DFT results

Y6Ti21C26 (Fm-3m, no. 225) was studied in DFT-r2SCAN (remark: the magnetic order is undecided), where its net magnetic moment equals 0.02 μB per atom.

Ti5VC3 (C2/m) was studied in DFT-r2SCAN, where its net magnetic moment equals 0.00 μB per atom.

BaCd3Al2Si2O10F2 (C2, no. 5) was studied in DFT-r2SCAN, where its net magnetic moment equals 0.00 μB per atom.

Within r2SCAN+rVV10, BaYSnP3 (Cmcm, no. 63) is found to have a net magnetic moment of 0.00 μB per atom.

Within r2SCAN+U, NiO (P6_3/mmc, no. 194) is found to have a net magnetic moment of 0.00 μB per atom.

Pt3In5 (I4/mmm, no. 139) was studied in DFT-r2SCAN, where its net magnetic moment equals 0.00 μB per atom.

Within DFT-PBEsol, LiTa2Ru3 (P4/mmm) is found to have a net magnetic moment of 0.00 μB per atom.

Ti2BN (Pmma, no. 51) was studied in DFT-r2SCAN, where its net magnetic moment equals 0.00 μB per atom.

Within r2SCAN+rVV10, GeH2TeO6 (P1) is found to have a net magnetic moment of 0.00 μB per atom.

ScAl (I-4m2) was studied in DFT-PBEsol (remark: the magnetic order is undecided), where its net magnetic moment equals 0.00 μB per atom.

Ti3Se4Br2 (C2/m, no. 12) was studied in DFT-PBEsol, where its net magnetic moment equals 0.00 μB per atom.

Within DFT-HSE06, Bi4GaGe4O14(AsO4) (Pm, no. 6) is found to have a net magnetic moment of 0.00 μB per atom.